| crystal | space group | method | spectral width of the hyperbolic regime [eV] | ⟨ε2^inter⟩ (800–2500 nm) |
|---|---|---|---|---|
| YbPd2As2 | I4/mmm | DFT (r2SCAN) | 0.00 | 26 |
| monoclinic In₅Ga₄Bi₂ | C2/m | DFT (r2SCAN) | 0.00 | 76 |
| orthorhombic Hf₂Ga₃Al₃ | Pmmm | DFT (r2SCAN) | 0.00 | 39 |
| monoclinic Mg₅InGa | C2/c | DFT (r2SCAN) | 0.00 | 62 |